Simulation summary

trigonal LiGaS2 (lithium thiogallate) (space group #156), point defect Li_Ga^{0}, 36-atom simulation cell; PBEsol (remark: doubtful: the moment doesn't fit the electron count, so bands are partly filled on this k-mesh); net spin moment of the cell 0.502 μB; largest spin moment on one atom 0.190 μB
monoclinic PdTaNbSe6 (space group #8); rVV10; lattice constant a 12.68 Å; lattice constant b 3.425 Å; lattice constant c 10.65 Å; density 6.846 g/cm³; mean distance to the nearest neighbour 2.573 Å; β of the conventional cell 116.4 °
trigonal Si2CGe (space group #156), (11-20) face, slab thickness = 8.6 Å; LDA; work function 4.69 eV
Ti2PtNiSi2 (space group Pmc21), (010) surface, 14.5 Å film; PBE; mean distance to the nearest neighbour 2.432 Å; distance between the film's outermost nuclei 13.01 Å; shortest distance between two atoms 2.303 Å